Calculated properties

formula	space group	system	theory	remark	result
Y2NiZnSi2	Pmm2	at 7.5 GPa	DFT-r2SCAN	-	DOS within ~0.2 eV of E$_{F}$ 0.550 states/eV per atom
CoNbVO$_{6}$	#1	-	DFT-PBEsol	-	theoretical density 4.891 g cm⁻³; ⟨d$_{NN}$⟩ 1.801 Å; lattice constant a 3.603 Å; cell length b 5.047 Å; c-axis lattice parameter 6.499 Å; mean distance between the cobalt site and the 4 closest atoms 2.034 Å
Ni$_{4}$Se$_{3}$O	#121	-	PBEsol+DMFT	-	computed VBM–CBM gap 0.0 eV
Pt$_{2}$Ge	#194	-	DFT-HSE06	-	computed VBM–CBM gap 0.0 eV
Cd2SiO4	I-42m	-	DFT-r2SCAN	without LO-TO splitting	maximum zone-center phonon frequency (no LO-TO splitting) 905 cm⁻¹
RbPtO$_{6}$I	#149	-	PET-OMat-S (machine-learned potential)	-	cell volume per atom 17 Å3/atom
Sc$_{2}$InGaO$_{6}$	#164	-	MACE-MPA-0 (machine-learned potential)	without LO-TO splitting	maximum zone-center phonon frequency (no LO-TO splitting) 588 cm⁻¹
NiNb$_{2}$O$_{6}$	#12	-	DFT-r2SCAN	-	formation enthalpy -2.5 eV per atom